First-principles data

Crystal & Symmetry & Case & Method & Remark & ⁶⁷Zn isotropic hyperfine interaction A$_{iso}$ [MHz] & ⁶⁷Zn anisotropic hyperfine constant b (A∥ = a + 2b) [MHz] \\
\hline
wurtzite ZnO & P6$_3$mc, hexagonal & Na-on-Zn substitution paired with a S-on-O substitution (NaZn–SO), charge 0, spin 1/2, about C3v symmetry, nucleus: Zn with 4 O at 1.94 to 2.01 Å, 5.04 Å from the atom with the most spin, mean of 3 alike & HSE06 & this charge is never the stable one; the isotropic part lacks core polarization & -2.63 & 0.38 \\